Computed values

## amorphous SiO2 with 4.1 OH/nm², reaction O-H* + Hf(NEtMe)4 → O-Hf(NEtMe)3* + HNEtMe (Hf(NEtMe)4 = tetrakis(ethylmethylamido)hafnium) at a full inhibitor layer of trimethoxy(propyl)silane (bound by Si(nPr)(OMe)3 + H* → SiC5H13O2* + CH4O; 2.8 per nm²), less one molecule per cell,, 1.45 nm² cell, gas at 10 Pa
transition-state theory on optB88-vdW//r²SCAN+rVV10 results
remark: not checked against measurements; crowded by its periodic images; from a constrained structure, not a true saddle; one patch of a glass that a learned potential made; the slab has a lower form; with estimated vibrations
Arrhenius E_a of the reaction from the adsorbed state at 250 °C: 0.22 eV
decadic logarithm of the rate coefficient in s⁻¹ for reaction out of the adsorbed state at 250 °C: 6.6

## MoO(OH)Br2(ads) → MoO2Br2(ads) + H(ads) on the Mo(110) surface
rev-vdW-DF2 results
remark: this method missed its lab check
activation barrier relative to the adsorbed reactant: 0.49 eV